First-principles data

Ga3AlAs4 (P3m1)
functional: PBE
elastic-constant Debye temperature T_D: 333.7 K

open-framework silicon (Si24), -3.6% [010] uniaxial strain
functional: PBE
electron effective mass m*: 0.34 mₑ
measured: unstrained Si (phase not stated): electron mass 0.19 m_e (light electrons (smaller of two masses))

SrMg2Bi2 (P-3m1), lattice fixed to that of CaMg2Bi2
functional: PBEsol
G_Hill: 26.30 GPa
Hill Young's modulus E_H: 66.50 GPa
C11: 83.65 GPa
C12: 30.73 GPa
C13: 31.02 GPa

Al5P3As2 (I-4m2), -0.75% biaxial strain in the (110) plane
functional: HSEsol
theoretical smallest direct gap: 2.131 eV

RbFeBr4 (P4/mmm)
functional: HSE06
total magnetic moment per atom: 0.00 μB/atom

MnSi (manganese monosilicide) (F-43m)
functional: PBE+D2
total magnetic moment per atom: 1.30 μB/atom
measured: MnSi (P213): saturation moment per atom 0.2 μB (below Curie temperature)

Sc2GaAlO6 (R3)
functional: r2SCAN
lowest zone-center optical phonon frequency (negative if imaginary): 201.3 cm^-1

SiC (silicon carbide) (P63/mmc)
functional: PET-MAD-S 1.6 (machine-learned potential)
energy relative to the P63mc phase: 886.3 meV/atom

2H-ScCuO2 (P63/mmc), under biaxial strain of +2.4% in the (10-10) plane
functional: PBE
remark: without LO-TO splitting
top zone-centre optical mode: 661 cm^-1

InGa2N3 (P3m1), -1.2% uniaxial strain along [1-100]
functional: MACE-MPA-0 (machine-learned potential)
energy difference ΔE with respect to the unstrained lattice: 1.145 meV/atom
axial stress under uniaxial loading (tensile positive): -2.350 GPa

MnRuCo2Si2 (P-3m1)
functional: LDA
remark: doubtful: it includes the strain energy of another functional's geometry
enthalpy of formation: -0.47 eV/atom

Al2O3 (R-3)
functional: PBE
enthalpy of formation: -2.96 eV/atom
measured: Al2O3 (rhombohedral, R-3c): formation enthalpy -1678.5 kJ/mol, or -3.4793 eV/atom (298 K)

GeSi4C5 (R3m)
functional: GFN1-xTB (tight binding)
bulk modulus B_0: 197 GPa

PtNi3Sn4 (R3m)
functional: LDA
mean atomic volume: 16.6 Å^3/atom

h-boron nitride (P63/mmc), under biaxial strain of -4.5% in the (0001) plane, other dimensions fixed
functional: rev-vdW-DF2
energy difference ΔE with respect to the unstrained lattice: 137.8 meV/atom
average in-plane normal stress (+ tensile, − compressive): -60.34 GPa

cubic perovskite thallium manganese fluoride
functional: LDA
remark: not the ground state
total magnetic moment per atom: 1.00 μB/atom

orthorhombic ZnSiN2 (Pna21), -3% uniaxial strain along [001]
functional: PBEsol
longest Zn–neighbour distance in the first coordination sphere: 2.040 Å
mean transverse strain ε_trans: 0.685 %

LiLaV2O7 (I-4m2), +3% [110] uniaxial strain
functional: PBEsol
energy difference ΔE with respect to the unstrained lattice: 6.291 meV/atom
axial stress under uniaxial loading (tensile positive): 5.784 GPa

PbMg2I6 (R3m), under uniaxial strain of -2.4% in the [0001] direction, other dimensions fixed
functional: PBE+D3(BJ)
average distance from each atom to its closest neighbor: 3.020 Å
minimum first-shell distance around I: 2.933 Å
longest I–neighbour distance in the first coordination sphere: 3.192 Å

Nb3WO8 (Cmmm), at a pressure of 9 GPa
functional: r2SCAN
cell length a: 6.927 Å
lattice constant b: 6.959 Å
unit-cell parameter c: 5.613 Å
mass density: 7.248 g/cm³
average distance from each atom to its closest neighbor: 1.971 Å
minimum first-shell distance around W: 1.914 Å

LiAg3O2 (Pn-3m)
functional: r2SCAN
N(E) within ~0.4 eV of E_F: 0.476 states/eV per atom

GeSi5N8 (Pm), -3.6% biaxial strain in the (001) plane
functional: vdW-DF-cx
remark: doubtful
orientationally averaged effective hole mass (harmonic average): 1.436 mₑ

Ge5SSe2Te2 (Cm), -4.5% biaxial strain in the (001) plane, other dimensions held
functional: PBEsol
average in-plane normal stress (+ tensile, − compressive): -6.259 GPa

1T-titanium disulfide (P-3m1), under biaxial strain of +1% in the (0001) plane
functional: GFN1-xTB (tight binding)
remark: doubtful: it relaxed to a cell whose proportions differ from the given one's by over 8%
lowest zone-center optical phonon frequency (negative if imaginary): 217.8 cm^-1